Computed values

[DFT-PBEsol] VTaS₅ (Pm), pressurized to 12 GPa: density of electronic states g(E) within roughly 0.2 eV on either side of the Fermi level = 0.594 states/eV per atom
[DFT-PBE] Zr₃TaN₄ (R3̄m): density of electronic states g(E) within roughly 0.2 eV on either side of the Fermi level = 0.356 states/eV per atom
[DFT (LDA)] Ta₂N (I4₁/amd): density of electronic states g(E) within roughly 0.2 eV on either side of the Fermi level = 0.390 states/eV per atom
[DFT-PBE] rutile CrO₂ (P4₂/mnm) (remark: not the ground state): density of electronic states g(E) within roughly 0.2 eV on either side of the Fermi level = 0.615 states/eV per atom, highest spin moment of any atom = 1.624 Bohr magnetons
[AM05] MoWN₂ (P3̄m1): density of electronic states g(E) within roughly 0.2 eV on either side of the Fermi level = 0.428 states/eV per atom, Fermi-surface average of v_F = 7.565 10⁵ m/s
[DFT-PBE] VReIrPt (Pmm2): density of electronic states g(E) within roughly 0.2 eV on either side of the Fermi level = 0.573 states/eV per atom, Fermi-surface average of v_F = 4.254 10⁵ m/s
[DFT (LDA)] SnTiTe₄ (P3m1), pressurized to 1.5 GPa: density of electronic states g(E) within roughly 0.2 eV on either side of the Fermi level = 0.607 states/eV per atom
[DFT (LDA)] MoTaS₂Te₂ (P6̄m2), -1.6% strain applied along the [0001] axis: density of electronic states g(E) within roughly 0.2 eV on either side of the Fermi level = 0.661 states/eV per atom, E_strain = 1.402 meV atom⁻¹, axial stress under uniaxial loading (tensile positive) = -1.066 GPa
[GFN1-xTB (tight binding)] Nb2S3Se (P3m1): density of electronic states g(E) within roughly 0.2 eV on either side of the Fermi level = 1.485 states/eV per atom
[r2SCAN+rVV10] LiZr (P4/nmm): density of electronic states g(E) within roughly 0.2 eV on either side of the Fermi level = 0.601 states/eV per atom, Fermi-surface average of v_F = 2.981 10⁵ m/s
[DFT-PBEsol] NiPdCoFe (Pmmm), -3% strain applied along the [010] axis: density of electronic states g(E) within roughly 0.2 eV on either side of the Fermi level = 0.735 states/eV per atom, spin polarization near the Fermi level = -61.31 %, highest spin moment of any atom = 2.898 Bohr magnetons, E_strain = 4.805 meV atom⁻¹, axial stress under uniaxial loading (tensile positive) = -4.114 GPa
[DFT-PBE] PtNi (Pm3̄m), pressurized to 1.5 GPa: density of electronic states g(E) within roughly 0.2 eV on either side of the Fermi level = 1.617 states/eV per atom, Fermi-surface average of v_F = 3.279 10⁵ m/s
[WC] AlVTe4 (P-6m2): density of electronic states g(E) within roughly 0.2 eV on either side of the Fermi level = 0.574 states/eV per atom, spin polarization near the Fermi level = -29.21 %, highest spin moment of any atom = 0.852 Bohr magnetons
[PBE+D3] Li3AuBr4 (I4/mmm): density of electronic states g(E) within roughly 0.2 eV on either side of the Fermi level = 0.087 states/eV per atom
[DFT-PBE] SnZrS₂Se₂, ultrathin sheet, in-plane ε_xx = ε_yy = -1% (remark: doubtful): density of electronic states g(E) within roughly 0.2 eV on either side of the Fermi level = 0.137 states/eV per atom
[MS2] inverse perovskite InSc₃N: density of electronic states g(E) within roughly 0.2 eV on either side of the Fermi level = 0.491 states/eV per atom